Simulation summary

| formula | space group | method | remark | result | expt. |
|---|---|---|---|---|---|
| monoclinic KV$_4$O$_{10}$ | C2/m | r²SCAN+U | the magnetic order is undecided | net magnetic moment μ 0.07 μB per atom | - |
| hexagonal BaH$_2$ | P6$_3$/mmc | r²SCAN+rVV10 | - | mass density 4.62 g/cm³; signed distance to the hull of all other phases (positive above) 12 meV atom⁻¹; atomisation energy per atom 2.95 eV per atom | BaH2 (Pnma): density = 4.21 g/cm³ (273 K, printed as specific gravity) |
| monoclinic CePO$_4$ | C2/m | r²SCAN+U | the magnetic order is undecided | net magnetic moment μ 0.00 μB per atom | - |
| orthorhombic TaIr | Pmma | GGA-PBE | - | ΔH$_f$ -0.59 eV per atom | - |
| EuGe2-type CaSi$_2$ | P-3m1 | r²SCAN | - | ΔH$_f$ -0.41 eV per atom | CaSi2 (C12, R-3m): formation enthalpy = -151 kJ/mol (298 K) |
| LuBr3 | R-3c | r²SCAN+rVV10 | - | ΔH$_f$ -2.02 eV per atom | - |
| orthorhombic KNi$_4$Se$_4$ | Cmmm | r²SCAN+rVV10 | the magnetic order is undecided | maximum local moment m$_{max}$ 0.91 μB; magnetisation μ$_{0M}$ 0.00 T; abs(P(E$_F$)) 0.0 %; E(lowest non-FM order) − E(FM) -2 meV per magnetic atom | - |
| VCrNi4 | Pmmm | r²SCAN | - | V/N 11.1 A^3/atom | - |
| cubic Cs$_2$PbHgF$_6$ | Fm-3m | r²SCAN | - | incompressibility 53 GPa | - |
| monoclinic Li$_5$Tm$_3$Mg$_2$N$_6$ | C2 | r²SCAN | - | V/N 10.9 A^3/atom | - |
| orthorhombic TbRhPtGe | Pna2$_1$ | GGA-PBE | - | incompressibility 139 GPa | - |
| monoclinic La$_2$IrO$_6$ | P2$_1$/c | r²SCAN | - | calculated band gap 0.85 eV | - |
| triclinic VCl$_3$ | P-1 | r²SCAN+U | - | mass density 2.65 g/cm³; signed distance to the hull of all other phases (positive above) -66 meV atom⁻¹ | VCl3 (R-3): density = 2.87 g/cm³ (X-ray density) |
| tetragonal MgWPt$_8$ | P4/m | GGA-PBE | - | V/N 15.7 A^3/atom | - |
| MnTeO4 | I41md | PBE+U | - | maximum local moment m$_{max}$ 3.91 μB; magnetisation μ$_{0M}$ 0.73 T; abs(P(E$_F$)) 39 %; E(lowest non-FM order) − E(FM) 7 meV per magnetic atom | - |
| orthorhombic CuBF$_4$ | Cmcm | HSE | - | calculated band gap 3.78 eV | - |